First-principles data

crystal & space group & system & functional & remark & result \\
\hline
epitaxial Mo strained to the in-plane lattice of Fe(100) & - & - & RPBE & the same calculation in r2SCAN+rVV10 missed its lab check on wetting; a layer relaxed to another structure in this method & layer 3 addition energy per atom, relative to the equilibrium bulk metal 0.39 eV \\
Si3≡C• dangling bond near the Al$_2$O$_3$/4H-SiC(0001) interface & - & 0.9 Å into the 4H-SiC from interface 2, the C face, (000-1), of 4H-SiC against Al2O3, total charge +1, reaction: among the atoms of C-H + H in a bond of the channel, a step that breaks C-Si, C-H and Al-H and forms C-H and C-Al & hybrid DFT (HSE06) & one path at one site in one model; the products have a lower arrangement; this method missed its lab check & energy of the final state relative to the neutral dangling bond alone, H2 in the gas and a hole at the valence edge of 4H-SiC -1.59 eV \\
aqueous Si–N bond hydrolysis in the silicon nitride model cluster SiF$_3$-N(SiH$_3$)$_2$ with assistance from H$_2$PO$_4$⁻ & - & 1 M etchant, 3 more waters treated explicitly, associative channel & ωB97M-V/SMD//B3LYP-D4 & this method missed its lab check & free energy of the pre-reaction complex with respect to the isolated reactants at 25 °C 27.3 kJ mol⁻¹; Gibbs free energy difference ΔG at 25 °C of transition state 1 (Si-O formation accompanied by H transfer) with respect to the sum of the isolated reactants 33.6 kJ mol⁻¹; G$_{rel}$ of the 1st intermediate (adduct, T = 25 °C, referenced to separated reactants) -20.1 kJ mol⁻¹; Gibbs energy of the Si–O bond-forming transition state (TS2) at 25 °C measured from the reactants at infinite separation 6.3 kJ mol⁻¹; G$_{rel}$ of intermediate 2 (adduct, 25 °C, reference: reactants at infinite separation) -11.6 kJ mol⁻¹; Gibbs free energy change from the isolated reactants to the third transition state (coupled Si-O cleavage and H transfer) at 25 °C 21.5 kJ mol⁻¹ \\
electron-impact dissociative attachment of SiHFBr$_2$ gas forming SiFBr$_2$ and H⁻ & - & - & ωB97M-V//ωB97X-D3(BJ) & not checked against measurements & thermochemical threshold at 0 K 3.14 eV \\
calcium-doped Hf$_{0.5}$Zr$_{0.5}$O$_2$ in the polar Pca2_1 phase, Ca on 3.12% of cation sites with compensating V_O on 1.56% of O sites & - & fully relaxed Zr$_{16}$Hf$_{15}$CaO$_{63}$ supercell, one special quasi-random structure & r²SCAN+rVV10 & - & density 7.989 g/cm^3; effective polar phonon frequency ω$_{eff}$ 304 cm-1 \\
hexagonal La2O3 & P-3m1 & Cu on La's site, in its lowest form at each charge & DD-r²SCAN & not checked against measurements & relaxation volume ΔV$_{rel}$ of the 0 charge state -5.7 Å³; dE_f/dε for biaxial strain in the (001) plane, tension positive, q = 0 -38 meV/%; strain sensitivity of the defect formation energy under [100] uniaxial tensile stress, signed minimum over orientations (q = 0) -35 meV/%; strain sensitivity of the defect formation energy under [100] uniaxial tensile stress, signed maximum over orientations (q = 0) 9 meV/% \\
planar-constrained layered hexagonal phase of Al$_{0.75}$Sc$_{0.25}$N with 8.33% of the cations replaced by Hf and 8.33% of the anions by C & - & fully relaxed Al$_{32}$Sc$_{12}$Hf$_4$C$_4$N$_{44}$ supercell, one special quasi-random structure & HSE06 on r²SCAN+rVV10 geometries & not checked against measurements & VBM position with the wurtzite VBM as zero, anion-aligned 0.81 eV; E$_{CBM}$ − E$_{CBM}$(wurtzite), aligned at the anions -0.40 eV \\
strontium-doped HfO$_2$ in the polar Pca2_1 phase, Sr on 3.12% of cation sites with compensating V_O on 1.56% of O sites & - & zero pressure, single Hf$_{31}$SrO$_{63}$ SQS realization, uniform (no nucleation or domain walls) switching through the tetragonal phase & DFT (r2SCAN) & the same calculation in r2SCAN+rVV10 missed its lab check; real films switch at far lower fields & forward intrinsic coercive field (maximum-slope estimate from the switching path) 15.6 MV/cm; backward-switching intrinsic E$_c$, from the steepest gradient of the energy–polarization path 11.4 MV/cm \\
gas-phase reaction SiHCl$_3$ + HI → SiCl$_3$I + H$_2$ & - & - & transition-state theory with Eckart tunneling on r²SCAN-D4//ωB97X-D3(BJ) & the same calculation in ωB97M-V missed its lab check on rates & common logarithm of the high-pressure limiting rate coefficient in cm³ molecule⁻¹ s⁻¹ at 100 °C -36.0; common logarithm of the high-pressure limiting rate coefficient in cm³ molecule⁻¹ s⁻¹ at 200 °C -31.2; common logarithm of the high-pressure limiting rate coefficient in cm³ molecule⁻¹ s⁻¹ at 300 °C -28.0; common logarithm of the high-pressure limiting rate coefficient in cm³ molecule⁻¹ s⁻¹ at 400 °C -25.7 \\
SiCO glass without hydrogen (carbon content 9 at.%, represented by Si$_{42}$C$_{10}$O$_{64}$) & - & one Cl2 molecule, at the migration bottleneck of one glass model, inside a ring with 9 Si and 9 O members, centred 2.43 Å from the nearest atom before gas insertion, tightest contact 2.63 Å from guest Cl to host O & r²SCAN+rVV10 & the glass is a bond-switching model; for the intact gas, which may also react with the glass & hop length d over the migration barrier 3.2 Å; maximum net displacement of a glass atom in the jump over the barrier 0.4 Å; ΔE‡ for that one hop from the shallower to the deeper site (coarser settings) 0.31 eV; barrier height of that single hop above the lower of its two minima, at coarser numerical settings 0.97 eV \\
the gas-phase dissociative electron attachment e⁻ + Sn(SiH3)2 → Sn(SiH3)⁻ + SiH3 & - & - & ωB97M-V//ωB97X-D3(BJ) & not checked against measurements & thermochemical threshold at 0 K 0.73 eV \\
fluorinated wurtzite ZnO(10-10), with 11.9 F per nm² & - & reaction Zn(DME)* + 2 F* → Zn vacancy + ZnF2(DME)(g) (DME = 1,2-dimethoxyethane) at a top Zn atom (originally bonded to 4 F and 1 O), 1.34 nm² cell & r²SCAN+rVV10 & not checked against measurements; the surface is metastable, as it has a lower form & desorption energy of the volatile etch product 2.91 eV \\
a-InGaZnO (In:Ga:Zn = 4:2:3) & - & O atom (bonded to 3 In; 3.65 Å from the defect) at an O vacancy (charge +2; the missing O was bonded to 1 In, 1 Ga and 1 Zn; nearest metals Zn at 2.1 Å, Ga at 2.4 Å, In at 2.5 Å, In at 3.0 Å and Zn at 3.0 Å) & HSE06 on r²SCAN geometries & such values missed their lab check; a learned potential made the glass & oxygen-17 quadrupolar coupling C_Q 4.60 MHz \\
the reaction AlCl* + H* → Al* + HCl* on Al/Sc-terminated Al3Sc(111) & - & - & harmonic transition-state theory on RPBE//rev-vdW-DF2 & only an estimate, as no saddle converged & log10(k$_f$/s⁻¹) at 200 °C, per site at unit coverages -5.7; log10(k$_f$/s⁻¹) at 300 °C, per site at unit coverages -2.3; log10(k$_f$/s⁻¹) at 400 °C, per site at unit coverages 0.2; common logarithm of the rate constant of the back reaction in s⁻¹ per site, at 300 °C and unit coverages 12.6 \\
SiH3CH3 adsorbed on Co/Si-terminated CoSi(100) & - & - & rev-vdW-DF2 & - & shortest adsorbate-to-substrate Si–Co bond distance 2.23 Å; shortest Si_ads–Si_surf distance 2.54 Å; shortest adsorbate-to-substrate H–Si bond distance 1.73 Å; shortest adsorbate-to-substrate H–Co bond distance 1.53 Å; r(C–H) within the adsorbate 1.10 Å; r(C–Si) within the adsorbate 1.88 Å \\
a-InGaZnO (In:Ga:Zn = 1:2:1) & - & 17 O atoms (those within 4 Å of the defect) at an O vacancy holding two H (charge 0; as two H on metals; the missing O was bonded to 3 In; nearest metals In at 2.1 Å, In at 2.1 Å, In at 2.1 Å, Ga at 3.2 Å and Zn at 3.7 Å) & DFT (r2SCAN) & not checked against measurements; a learned potential made the glass & average defect-induced change in the initial-state O 1s binding energy of the same atoms 0.07 eV \\